First-principles data

1. Cu2OSe (P-6m2), under 6 GPa: MACE-MPA-0 (machine-learned potential) volume 14.8 Å³/atom
2. A15 V3As (Pm-3n): GGA-PBEsol lowest optical phonon at the zone centre (negative if imaginary) 152.1 cm⁻¹
3. Li2Cu2NCl (Immm): SevenNet-l3i5 (machine-learned potential) volume 16.0 Å³/atom
4. PbGe2Si3N8 (Pm): MACE-MPA-0 (machine-learned potential) lowest optical phonon at the zone centre (negative if imaginary) 45.67 cm⁻¹